| compound | symmetry | case | functional | remark | result |
|---|---|---|---|---|---|
| ScPt(110) on a SrS(100) substrate | - | - | r²SCAN+rVV10 | - | shortest interfacial contact distance 2.74 angstrom; interface dipole 1.36 eV |
| Si(111)/RuSi(100) heterostructure, fit 2 | - | - | r²SCAN+rVV10 with HSE06 band edges | - | ΔEv (film relative to the substrate) -0.578 eV; ΔEc (film relative to the substrate) -0.159 eV |
| Pna21 MgSiN2(100) on P63mc ZnO(10-10) | - | - | r²SCAN+rVV10 | - | ideal work of separation 3.36 J m⁻²; shortest interfacial contact distance 1.72 angstrom; interface dipole -0.0529 eV |
| Bi₂Te₂Se(0001)/NaMgAs(001) heterostructure | - | - | r²SCAN+rVV10 with HSE06 band edges | - | ΔEv (film relative to the substrate) -1.03 eV; ΔEc (film relative to the substrate) -2.49 eV |
| GaP(110) on a Rb₂S₅(001) substrate | - | - | r²SCAN+rVV10 | - | ideal work of separation 0.355 J m⁻²; shortest interfacial contact distance 2.43 angstrom; interface dipole 1.40 eV |
| I4/mmm TiGa3(101) on Pbcn MgTe2O5(010) | - | - | r²SCAN+rVV10 | this method failed a lab check: work of separation | ideal work of separation 2.01 J m⁻² |
| BaAgSb(101̄0) on a KBr(100) substrate | - | - | r²SCAN+rVV10 | - | ideal work of separation 0.359 J m⁻²; shortest interfacial contact distance 2.67 angstrom; interface dipole 1.84 eV |
| RbLuSe₂(0001) on a GaAs(111)A substrate, fit 2 | - | - | r²SCAN+rVV10 | - | ideal work of separation 0.343 J m⁻²; shortest interfacial contact distance 3.58 angstrom; interface dipole -2.19 eV |
| MgF₂(101)/NaF(100) heterostructure, fit 2 | - | - | r²SCAN+rVV10 with HSE06 band edges | - | ΔEv (film relative to the substrate) -0.547 eV; ΔEc (film relative to the substrate) 0.248 eV |
| rhombohedral MoS₂(0001)/CdAs₂(100) heterostructure | - | - | r²SCAN+rVV10 with HSE06 band edges | - | ΔEv (film relative to the substrate) -0.878 eV; ΔEc (film relative to the substrate) -0.376 eV |
| Pb₂ZrTiO₆(110) [perovskite (100)] on a PbS(100) substrate | - | - | r²SCAN+rVV10 | - | ideal work of separation 1.35 J m⁻²; shortest interfacial contact distance 2.56 angstrom; interface dipole -0.341 eV |
| Ge/Hg₀.₁₂₅Cd₀.₃₁₂₅Mg₀.₅₆₂₅S heterojunction, strained to Ge (110) | - | - | HSE06+SOC | - | ΔEv (first layer relative to the second layer) 2.37 eV; calculated bandgap of the first layer 0.716 eV; calculated bandgap of the second layer 2.88 eV |
| β-Ga₁.₂₅Al₀.₇₅O₃/β-In₀.₅Al₁.₅O₃ heterojunction, strained to β-Ga₂O₃ (2̄01) | - | - | a dielectric-dependent hybrid+SOC | this method failed a lab check: barrier for holes | ΔEv (first layer relative to the second layer) -0.0410 eV |
| NbP(001) deposited on ZnSe(110) | - | - | r²SCAN+rVV10 with HSE06 band edges | this method failed a lab check: a barrier's change between two metals on one substrate | ΦBn 0.790 eV; ΦBp 1.55 eV |
| VNi₃(001) on an AlInAs₂(100) [zincblende (110)] substrate | - | - | r²SCAN+rVV10 | - | shortest interfacial contact distance 2.24 angstrom; interface dipole 0.228 eV |
| Pbam PbZrO3(001) on F-43m GaSb(100) | - | - | r²SCAN+rVV10 | - | ideal work of separation 1.13 J m⁻²; shortest interfacial contact distance 1.87 angstrom; interface dipole -1.22 eV |
| Ag/AlP(001) metal-semiconductor junction | - | - | r²SCAN with HSE06 band edges | this method failed a lab check: a barrier's change between two contacts on one III–V crystal; this method failed a lab check: a barrier's change between two nitrides or other such compounds on Si or Ge | ΦBn 0.889 eV; ΦBp 1.37 eV |
| YB₂(112̄0) on an InGaSb₂(100) [zincblende (110)] substrate | - | - | r²SCAN+rVV10 | - | shortest interfacial contact distance 2.07 angstrom; interface dipole -1.23 eV |
| film of W(110) on corundum-type In₂O₃(0001) | - | - | r²SCAN+rVV10 | - | equilibrium interfacial distance d0 1.92 angstrom |
| CdPSe3 on In2Se3-tet | - | - | HSE06 with r²SCAN's spin-orbit shift | - | calculated bandgap of the bottom layer 1.50 eV; calculated bandgap of the top layer 2.37 eV |
| orthorhombic HfRh₂Si | Cmcm | partner: MgO(001) | a learned potential, on a structure that it relaxed and DFT didn't | - | MLIP work of adhesion to MgO(001) (MLIP-relaxed structure, no DFT relaxation) 1.09 J m⁻²; ratio of work of adhesion to work of cohesion for the interface with MgO(001) (relaxed and evaluated with a machine-learning interatomic potential, without DFT relaxation) 0.21; interfacial energy with MgO(001) from a machine-learning potential (structure relaxed with the potential, not DFT) 2.63 J m⁻² |
| ScGe(111) deposited on Y₂GeO₅(201̄) | - | - | r²SCAN+rVV10 with HSE06 band edges | this method failed a lab check: a barrier's change between two metals on one substrate | ΦBn 1.27 eV; ΦBp 4.60 eV |
| ZnTe(110) on a cubic C(110) substrate | - | - | r²SCAN+rVV10 | - | shortest interfacial contact distance 2.01 angstrom |
| CaZn₂As₂(0001)/MgB₉N(101̄1) heterostructure | - | - | r²SCAN+rVV10 with HSE06 band edges | - | ΔEv (film relative to the substrate) 0.749 eV; ΔEc (film relative to the substrate) -0.390 eV |